compound	symmetry	case	method	remark	net magnetic moment of the defect with charge +1 [μ_B]
monoclinic hafnium(IV) oxide	P2₁/c	defect pair of a substitutional lutetium impurity at the hafnium site and a substitutional aluminum impurity at the hafnium site	HSE06	the host may rearrange around Al_Hf–Lu_Hf(+1); a lower state of Al_Hf–Lu_Hf(+1) may be missing	1